We ran r²SCAN+rVV10 on CsHf8N10 (R3m) and found that its magnetic moment is 0.00 μB per atom.